crystal, symmetry, case, theory, remark, surface formation energy [J/m^2]
Au4In3Sb3, P3m1, "(11-20) surface, 4.6 Å film", BEEF-vdW, doubtful: it includes the strain energy of another functional's geometry, 0.38
DyPtGa, Pnma, "(001) facet, 3.8-Å-thick slab", PET-OMat-S (machine-learned potential), -, 1.11